First-principles data

Calculations on TmAl3(BO3)4 (R32) (at 600 K) with r2SCAN yield a lattice thermal conductivity within one 100 nm grain (a) of 4.6 W/(m K), a lattice thermal conductivity within one 100 nm grain (b) of 4.6 W/(m K) and a lattice thermal conductivity within one 100 nm grain (c) of 4.2 W/(m K). With r2SCAN, we obtain for SrAgSeF (P4/nmm) (remark: without LO-TO splitting) a highest zone-center phonon frequency of 288 cm⁻¹.